First-principles data

compound  space group  theory  static dielectric constant
rhombohedral Ag1 Ir1 O2  R-3m  r2SCAN+rVV10  12
cubic As1 Ir1 Te1  P2_13  r2SCAN  22